Calculated properties

With ωB97M-V//ωB97X-D3(BJ), we obtain for an intermediate of the gas-phase ligand exchange Mo(CH2CHCH2)Cp(CO)2 + AlH3 → MoHCp(CO)2 + AlH2(CH2CHCH2) (singlet, both breaking and forming bonds present) (remark: not checked against measurements) a 298 K enthalpy referenced to the isolated reactants of -46.6 kJ/mol.

With PW6B95-D3(BJ)//ωB97X-D3(BJ), we obtain for the pre-reactive complex for gas-phase ligand exchange between HfF$_{4}$ and Zn(C$_{2}$H$_{5}$)$_{2}$ to form Hf(C$_{2}$H$_{5}$)F$_{3}$ and Zn(C$_{2}$H$_{5}$)F (spin multiplicity 1) (remark: not checked against measurements) a 298 K enthalpy referenced to the isolated reactants of -30.6 kJ/mol.

Calculations on the reactant complex of the gas-phase reaction HF + cyclo[OSiH2OSiH2] → HOSiH2OSiH2F (singlet; second reactant: a molecular model of a siloxane ring of two Si; surface modeled: silica) with PBE0-D3(BJ)//ωB97X-D3(BJ) (remark: not checked against measurements) yield a 298 K enthalpy referenced to the isolated reactants of -31.9 kJ/mol.

Calculations on the complex of InHF$_{2}$ with BH$_{2}$F formed when InF$_{3}$ and BH$_{3}$ exchange ligands in the gas phase (spin multiplicity 1) with r²SCAN-D4//ωB97X-D3(BJ) (remark: not checked against measurements) yield a 298 K enthalpy referenced to the isolated reactants of -241.7 kJ/mol.

Calculations on the pre-reactive complex for the protonolysis reaction Al(CH$_{3}$)$_{2}$Cl + H$_{2}$O$_{2}$ → Al(CH$_{3}$)$_{2}$(OOH) + HCl in the gas phase (spin multiplicity 1) with PW6B95-D3(BJ)//ωB97X-D3(BJ) (remark: not checked against measurements) yield a 298 K enthalpy referenced to the isolated reactants of -80.7 kJ/mol.

With PW6B95-D3(BJ)//ωB97X-D3(BJ), we obtain for the pre-reactive complex of the abstraction TaI$_{5}$ + SiH$_{3}$ → TaI$_{4}$ + SiH$_{3}$I in the gas phase (doublet spin state) (remark: not checked against measurements; strong spin-orbit coupling is left out) a 298 K enthalpy referenced to the isolated reactants of -33.2 kJ/mol.

With PBE0-D3(BJ)//ωB97X-D3(BJ), we obtain for the product complex of the gas-phase protolysis Ni(CH2CHCH2)Cp + CH3OH → Ni(CH3O)Cp + CH3CHCH2 (spin multiplicity 1) (remark: not checked against measurements) a 298 K enthalpy referenced to the isolated reactants of -0.6 kJ/mol.

Calculations on the pre-reactive complex of the abstraction WOF$_{4}$ + CH$_{3}$ → WOF$_{3}$ + CH$_{3}$F in the gas phase (doublet spin state) with ωB97M-V//ωB97X-D3(BJ) (remark: not checked against measurements; strong spin-orbit coupling is left out) yield a 298 K enthalpy referenced to the isolated reactants of -26.3 kJ/mol.

With r²SCAN-D4//ωB97X-D3(BJ), we obtain for the product complex of the gas-phase silylation MoO2I2 + Si2H6 → MoO2(SiH3)I + SiH3I (singlet) (remark: not checked against measurements) a 298 K enthalpy referenced to the isolated reactants of 59.5 kJ/mol.

Calculations on the reactant complex of the gas-phase reaction MoO2Br2 + cyclo[NHSiH2NHSiH2] → MoO2(cyclo[NSiH2NHSiH2])Br + HBr (singlet; second reactant: a molecular model of a silazane ring of two Si; surface modeled: silicon nitride) with PW6B95-D3(BJ)//ωB97X-D3(BJ) (remark: not checked against measurements; a structure keeps a stray imaginary mode) yield a 298 K enthalpy referenced to the isolated reactants of -53.9 kJ/mol.

With r²SCAN-D4//ωB97X-D3(BJ), we obtain for the product complex of the gas-phase ligand exchange MoCp2Cl2 + AlH3 → MoHCp2Cl + AlH2Cl (spin multiplicity 1) (remark: not checked against measurements) a 298 K enthalpy referenced to the isolated reactants of -238.4 kJ/mol.

Calculations on the product complex of the gas-phase protolysis Mo(CH2CHCH2)Cp(CO)2 + CH3OH → Mo(CH2CHCH2)(CH3O)(CO)2 + CpH (spin multiplicity 1) with PBE0-D3(BJ)//ωB97X-D3(BJ) (remark: not checked against measurements) yield a 298 K enthalpy referenced to the isolated reactants of 128.8 kJ/mol.